First-principles data

formula & symmetry & case & method & remark & formation energy [eV] \\
\hline
tetragonal Mg2Au9Ag & P4/mmm, #123 & neutral Ag vacancy, 48-atom host supercell, chemical potentials taken from the elemental phases & DFT (LDA) & doubtful: it includes the strain energy of another functional's geometry & 1.50 \\
rhombohedral CoNiAl6 & R3m, #160 & neutral Al vacancy (site 1 of 6), 32-atom host supercell, chemical potentials taken from the elemental phases & DFT-PBEsol & - & 0.76 \\
orthorhombic LaZrCo10 & Pmmm, #47 & neutral interstitial H atom, 24-atom host supercell, chemical potentials taken from the elemental phases & MACE-MPA-0 (machine-learned potential) & - & -0.15 \\
tetragonal ScHfSb & P4/nmm, #129 & neutral Sb antisite on the Sc site, 24-atom host supercell, chemical potentials taken from the elemental phases & DFT-r2SCAN & - & 2.90 \\